crystal, space group, system, method, surface energy γ [J/m2]
Zr4Ta2C5, C2/m, "(010) surface, 9.7 Å film", DFT (PBEsol), 4.08
(10-10)-oriented hexagonal MgLaPd surface, P-62m, 6.6 Å film, PET-MAD-S 1.6 (machine-learned potential), 1.10